{"compound": "hydroxylated α-Al2O3(1-102), with 4.1 terminal OH and 4.1 bridging OH per nm²", "system": "Cl atom (bonded to Al of the surface; accepting 2 H bonds from O) of reacted SiH2Cl2 (split into ClH2Si (on O) and Cl (on Al)), coverage 0.82 per nm²", "method": "r²SCAN ΔSCF on r²SCAN+rVV10 geometries", "remark": "its lab check passed, but had no case like this; other products may be lower", "Cl 2p3/2 core-level binding energy (CLBE, from the surface's pre-adsorption vacuum level, aligned to one measured peak) [eV]": 203.90}
{"compound": "HfO₂(1̄11) (monoclinic, hydroxylated, 2.3 terminal OH + 2.3 bridging OH + 2.3 H₂O per nm²)", "system": "Cl atom (bonded to Si, and to Hf of the surface; accepting an H bond from O) of intact adsorbed SiMe3Cl, adsorbate coverage of 0.76 per nm²", "method": "HSE06 ΔSCF on r²SCAN+rVV10 geometries", "remark": "its lab check passed, but had no case like this", "Cl 2p3/2 core-level binding energy (CLBE, from the surface's pre-adsorption vacuum level, aligned to one measured peak) [eV]": 204.98}
{"compound": "α-cristobalite SiO₂(101) surface with 4.9 F atoms per nm²", "system": "Cl atom (bonded to Ta; Cl-Ta 2.32 Å; one of 4 alike) of intact adsorbed TaCl5, adsorbate coverage of 0.61 per nm²", "method": "PBEsol ΔSCF on r²SCAN+rVV10 geometries", "remark": "its lab check passed, but had no case like this", "Cl 2p3/2 core-level binding energy (CLBE, from the surface's pre-adsorption vacuum level, aligned to one measured peak) [eV]": 205.03}